{"formula": "HgSb2S4", "sg": "C2/m", "xc": "DFT-HSE06", "calculated smallest valence-to-conduction band separation at the same k-point [eV]": 2.01}
{"formula": "delafossite AgN2Ta", "sg": "R-3m", "xc": "HSE06+D3", "calculated smallest valence-to-conduction band separation at the same k-point [eV]": 2.05, "density [g/cm3]": 10.07, "decomposition energy (negative if stable) [meV/atom]": 278}
{"formula": "monoclinic Hg2SnCl6 (mercury tin chloride)", "sg": "C2/m", "xc": "DFT-r2SCAN", "calculated smallest valence-to-conduction band separation at the same k-point [eV]": 2.32}
{"formula": "rhombohedral Na2Sn2O3 (sodium tin oxide)", "sg": "R32", "xc": "DFT-HSE06", "calculated smallest valence-to-conduction band separation at the same k-point [eV]": 2.32, "density [g/cm3]": 4.43, "decomposition energy (negative if stable) [meV/atom]": 126}
{"formula": "orthorhombic O4PbS", "sg": "Cmcm", "xc": "DFT-HSE06", "calculated smallest valence-to-conduction band separation at the same k-point [eV]": 5.91}
{"formula": "monoclinic O6Pb2SbTm", "sg": "C2/c", "xc": "DFT-r2SCAN", "remark": "4f levels left out", "calculated smallest valence-to-conduction band separation at the same k-point [eV]": 3.29}
{"formula": "monoclinic Rb4Zr3Se14 (rubidium zirconium selenide)", "sg": "C2/c", "xc": "DFT-HSE06", "calculated smallest valence-to-conduction band separation at the same k-point [eV]": 2.20}
{"formula": "trigonal Cs4HgS2 (cesium mercury sulfide)", "sg": "P3m1", "xc": "DFT-HSE06", "calculated smallest valence-to-conduction band separation at the same k-point [eV]": 2.15}